| Formula | System | Functional | Cleavage energy E$_{cl}$ [J m-2] |
|---|---|---|---|
| FeOCl-type ZrNCl | two-dimensional crystal, 3 monolayers | r2SCAN+D3(BJ) | 0.25 |